Simulation summary

formula; symmetry; case; functional; result
CuFeC2O6; R-3; -; GGA-PBE; "lattice constant a 4.708 Å; lattice constant c 15.34 Å; density 4.051 g/cm³; mean distance to the nearest neighbour 1.465 Å"
TiPt2NiSi4; Pm; uniaxial [010] strain of +2.25%; GGA-PBE; "lattice constant a 5.469 Å; lattice constant b 3.588 Å; lattice constant c 6.074 Å; density 8.486 g/cm³; mean distance to the nearest neighbour 2.430 Å; shortest distance from Pt to its first shell of neighbours 2.426 Å"